DFT results

| Formula | Space group | System | Theory | Remark | Result |
|---|---|---|---|---|---|
| B2 RuTi (110) | - | 13.1 Å film | PBE | - | average DOS within approximately ±0.2 eV of the Fermi level 0.639 states/eV per atom |
| B1 ZrN (001) | - | 13.7 Å film | r2SCAN | - | average DOS within approximately ±0.2 eV of the Fermi level 0.297 states/eV per atom |
| Hf₂SSe₂Te | Pm, #6 | - | r2SCAN | doubtful | average DOS within approximately ±0.2 eV of the Fermi level 0.046 states/eV per atom |
| Fe | - | slab cut parallel to the (001) plane, about 7 Å thick, with Co for the outermost Fe | WC | - | average DOS within approximately ±0.2 eV of the Fermi level 1.032 states/eV per atom; spin polarization around the Fermi energy -43.70 %; largest single-site spin moment (m_max) 2.424 μB |
| NiCu (112̄0) | P6̄m2, #187 | 4.9 Å film | PBEsol | - | average DOS within approximately ±0.2 eV of the Fermi level 1.233 states/eV per atom |
| TiRuNiAl | P4mm, #99 | - | LDA | - | average DOS within approximately ±0.2 eV of the Fermi level 0.386 states/eV per atom; Fermi-surface average of vF 3.585 10⁵ m/s |
| NiAs-type CrSe | P63/mmc | (10-10) surface, 9.8 Å film | BLYP | not the ground state | average DOS within approximately ±0.2 eV of the Fermi level 0.383 states/eV per atom; spin polarization around the Fermi energy 65.93 %; largest single-site spin moment (m_max) 4.039 μB |
| HfZrCN | R3m | - | PBE | - | average DOS within approximately ±0.2 eV of the Fermi level 0.247 states/eV per atom; Fermi-surface average of vF 8.362 10⁵ m/s |